| crystal | case | functional | remark | result |
|---|---|---|---|---|
| Ta-doped Zn2SnO4 (P4122), 12.5% Ta_Sn, 1.5×10²¹ cm⁻³ | without spin-orbit coupling, periodic arrangement of neutral dopant atoms, undoped bulk r2SCAN cell dimensions | TASK on r2SCAN geometries | not checked against measurements | Fermi level above the conduction band edge 1.176 eV |
| Br-substituted cubic ZnS (F-43m) ([Br] = 8.0×10²⁰ cm⁻³, 3.12% of S sites) | without spin-orbit coupling, periodic arrangement of neutral dopant atoms, undoped bulk r2SCAN cell dimensions | LAK on r2SCAN geometries | not checked against measurements; the Fermi level is uncertain; the sampled k-points may miss some valleys | Fermi level above the conduction band edge 0.910 eV |
| S-doped cubic BN (F-43m) with 6.25% of the N sites substituted (5.3×10²¹ cm⁻³) | without spin-orbit coupling, periodic arrangement of neutral dopant atoms, undoped bulk r2SCAN cell dimensions | DFT (r2SCAN) | not checked against measurements | Fermi level above the conduction band edge (undoped host with as many electrons in rigid bands) 1.126 eV; density of states at the Fermi level (undoped host with as many electrons in rigid bands) 8e+21 per eV per cm³ |
| MgZnO2 (Pmc21) with Ga on 6.25% of the Zn sites (1.3×10²¹ cm⁻³) | ordered alloy, periodic array of neutral dopants, at the undoped r2SCAN lattice, no spin-orbit coupling | TASK on r2SCAN geometries | not checked against measurements | Fermi level above the conduction band edge (undoped host with as many electrons in jellium) 1.032 eV |
| Zn2SnO4 (P4122) with Ti on 3.12% of the Zn sites (7.7×10²⁰ cm⁻³) | periodic array of neutral dopants, site beside 6 O, at the undoped r2SCAN lattice, no spin-orbit coupling | TASK on r2SCAN geometries | not checked against measurements | Fermi level above the conduction band edge (undoped host with as many electrons in rigid bands) 0.888 eV; density of states at the Fermi level (undoped host with as many electrons in rigid bands) 1.6e+21 per eV per cm³ |
| heavily germanium-doped BAs (F-43m, 2.3×10²¹ dopant atoms/cm³ on 6.25% of the boron sites) | without spin-orbit coupling, periodic arrangement of neutral dopant atoms, undoped bulk r2SCAN cell dimensions | LAK on r2SCAN geometries | not checked against measurements | Fermi level above the conduction band edge (undoped host with as many electrons in rigid bands) 0.436 eV; density of states at the Fermi level (undoped host with as many electrons in rigid bands) 9.3e+21 per eV per cm³ |
| GaN (P63mc) with Zr on 1.39% of the Ga sites (6.1×10²⁰ cm⁻³) | periodic array of neutral dopants, at the undoped r2SCAN lattice, no spin-orbit coupling | TASK on r2SCAN geometries | not checked against measurements | Fermi level above the conduction band edge (undoped host with as many electrons in jellium) 0.947 eV |
| In-doped Zn2SnO4 (P4122), 6.25% In_Zn, 1.5×10²¹ cm⁻³ | periodically repeated neutral dopants, site with 6 O neighbors and point symmetry 2, r2SCAN lattice constants of the pristine host, no SOC | TASK on r2SCAN geometries | not checked against measurements; another form is close in energy, and other methods may prefer it | Fermi level above the conduction band edge (undoped host with as many electrons in jellium) 1.301 eV |